DFT results

At the HSE06 + SOC level, As-doped a-Ti₀.₅₀Si₀.₅₀/Si contact sample 26 (dopant on Si site 2, layer 2, coordination: 1 Ti + 4 Si) shows a segregation energy ΔE_seg vs. bulk of -0.554 eV and a change in electron Schottky barrier height of -0.106 eV.
According to PET-MAD (a learned potential), the B-doped Mo Σ3(112) GB (GB model 2, interstitial site 1) has an energy of segregation per defect of -1.39 eV, a grain-boundary energy γGB of -1.24 J m-2 and a grain-boundary free volume of 0.500 Å.
At the PET-MAD (a learned potential) level, a Σ27(115) grain boundary in Cu with S for its tight atom, in a 4-fold cell shows an energy of segregation per defect of -0.348 eV, a grain-boundary energy γGB of 0.695 J m-2 and a grain-boundary free volume of 0.373 Å.
According to PET-MAD (a learned potential), a Σ3(111) grain boundary in Cu with C in hole 2 and C in hole 3 and its roomy atom taken out and its tight atom taken out, in a 3-fold cell has an energy of segregation per defect of -0.712 eV, a grain-boundary energy γGB of -0.439 J m-2 and a grain-boundary free volume of 1.30 Å.